DFT results

DFT (r2SCAN) run on InZnON(010) slab (space group Pca21, #29) finished: ionization energy = 5.73 eV
DFT (r2SCAN) run on ZrMoN (space group P4/nmm), interstitial Zn (remark: with one N atom pushed out of its site) finished: voltage for one added Zn atom = -3.12 V, volume that one added Zn atom takes up = 18.4 Å³
a search for surface states (r²SCAN) run on scheelite-type silver pertechnetate (remark: may differ on a face or cut of like energy) finished: calculated reach of empty surface states into the gap = 0.00 eV, calculated reach of filled surface states into the gap = 0.06 eV, calculated part of the gap that surface states fill = 0.06 eV
DFT (r2SCAN) run on RhCu8B8C31N32 (space group P1, #1) finished: shear modulus = 8 GPa, Young's modulus = 22 GPa
DFT (r2SCAN) run on intermetallic Ti4V3Mn5(011) slab (space group Amm2, #38) finished: surface energy = 2.25 J/m2
r²SCAN+rVV10 run on ordered In1.75Ga0.25Se5(20-1) slab (space group Cm, #8) (remark: perhaps lowered by a distortion) finished: surface energy = 0.16 J/m2
DFT (r2SCAN) run on Zr5Pb3Sn (space group P63/mcm), (10-12) surface finished: work function = 3.80 eV
a hydrogen-like model (on r²SCAN+rVV10's band mass) run on InF (indium monofluoride) (space group Pbcm, #57), indium self-interstitial (In_i) (remark: a hydrogen-like estimate) finished: defect's donor level by HSE06, below the conduction-band bottom = 0.00 eV, defect's deepest level by HSE06, from the nearer band edge = 0.00 eV